Calculated properties

| crystal | space group | case | functional | remark | result |
|---|---|---|---|---|---|
| rutile VO₂(001) | - | 4.2 Å film | WC | - | surface energy 1.78 J/m2 |
| monoclinic W₂Mo₂SSe₇ | Pm, #6 | - | optB88-vdW | - | calculated widest gap near the Fermi level 0.891 eV; calculated gap between filled and empty levels 0.891 eV |
| Ge2BiSbTe5 | R3m | Cu substituting for Ge (site 1 of 2), 25% Cu | rev-vdW-DF2 | - | lattice constant a 4.236 Å; lattice constant c 53.54 Å; mean distance from the doped site to its 3 nearest neighbours 2.533 Å; change in volume per atom -1.562 % |
| RbF | - | (001) slab, about 11 Å thick, with K for the outermost Rb | DFT (LDA) | - | mean distance to the nearest neighbour 2.598 Å; height between the outermost atoms 7.977 Å; distance from a replaced site to the nearest atom of the rest of the film 2.550 Å |
| hexagonal MoVSe₄ | P6̄m2, #187 | Cr-on-Mo substitution (Cr_Mo), 1 in 4 | PBE+D3(BJ) | - | substitution energy 0.74 eV |
| orthorhombic Hf₂ZrNi₃Al₃ | Amm2, #38 | - | DFT-PBE | - | calculated band gap 0.00 eV |
| orthorhombic InGaPAs | Pmn2₁, #31 | - | DFT (LDA) | doubtful: the gap is so narrow that the bands may be crossed or inverted | calculated smallest direct gap 0.042 eV |
| hexagonal TiS(112̄0) | P6̄m2, #187 | 8.0 Å film | DFT (LDA) | - | density of states within about 0.2 eV of the Fermi level 0.955 states/eV per atom |
| rhombohedral MgZnO₂(112̄0) | R3̄m, #166 | 9.1 Å film | DFT-PBE | - | electron affinity 3.81 eV |
| CoCu | P-6m2 | (11-20) surface, 6.1 Å film | DFT-PBEsol | - | work function 4.59 eV |
| orthorhombic ZrNiGe₂(100) | Pmn2₁, #31 | 7.9 Å film | DFT-PBE | - | surface energy 1.22 J/m2 |
| monoclinic Sc₂TaNbO₈ | C2, #5 | - | DFT-PBE | - | bulk modulus 150 GPa |